First-principles data

At the hybrid DFT (HSE06) level, a Ga vacancy with added H near the interface of amorphous SiO2 on β-Ga2O3(-201) (site 2.5 Å deep in the β-Ga2O3 layer from interface 1) (remark: one site in one model; shallow levels aren't counted; includes a wider rearrangement of the stack) shows a preferred charge state for Fermi level at VBM (β-Ga2O3) of 2 e and an equilibrium charge state for E_F at E_C of β-Ga2O3 of -2 e.
According to hybrid DFT (HSE06), a V_O–2H complex near the a-Al2O3/β-Ga2O3(-201) interface (distance from interface 2 into the amorphous Al2O3: 0.7 Å) (remark: one site in one model; shallow levels aren't counted; the passivant doesn't stay bonded at the defect; its depth differs with its charge) has a preferred charge state for Fermi level at VBM (β-Ga2O3) of 4 e and an equilibrium charge state for E_F at E_C of β-Ga2O3 of 2 e.